formula	space group	case	method	remark	result
CdSc2O4	Fd-3m	external pressure of 4 GPa	GGA-PBEsol	-	mh* (harmonic average over directions) 0.856 m_0; Voigt–Reuss–Hill shear modulus 55.11 GPa; E_VRH 149.3 GPa; elastic stiffness constant C11 216.9 GPa; elastic stiffness constant C12 148.0 GPa
ordered MgS0.25Se0.5Te0.25	Ama2	-	LDA	-	mh* (harmonic average over directions) 0.490 m_0; energy relative to the I-42m ordering 13.69 meV per atom
SbSe2	C2/m	(001) in-plane biaxial strain of +2%, no out-of-plane cell relaxation	r2SCAN+D3(BJ)	-	mh* (harmonic average over directions) 0.243 m_0; strain energy per atom 7.064 meV per atom; average of the two in-plane principal stresses (tension taken as positive) 1.982 GPa
LiBaTeF	P4/nmm	-	GGA-PBEsol	-	mh* (harmonic average over directions) 0.628 m_0
Na4HgP2	R-3m	+0.75% [0001] uniaxial strain	LDA	-	mh* (harmonic average over directions) 0.652 m_0
ScSb3Se4Te2	Cm	-3% [010] uniaxial strain	mTASK	-	mh* (harmonic average over directions) 0.620 m_0
ordered In0.5Al0.25Ga0.25S	P1	-	GGA-PBEsol	doubtful: the gap is so narrow that the bands may be inverted	mh* (harmonic average over directions) 0.470 m_0
ilmenite-type zinc metasilicate	-	uniaxial strain ∥ [0001]: +3.6%, transverse dimensions constant	SOGGA	doubtful	mh* (harmonic average over directions) 1.754 m_0